{"compound": "Pb4STeSe2", "space_group": "P21/m", "method": "DFT (PBEsol)", "ΔE_mix vs. R-3m Pb4SSe3 and R-3m Pb4STe3 [meV/atom]": 6.903}
{"compound": "Pb8S2Te5Se", "space_group": "P2/m", "method": "r2SCAN meta-GGA", "ΔE_mix vs. R-3m Pb4SSe3 and R-3m Pb4STe3 [meV/atom]": 4.758}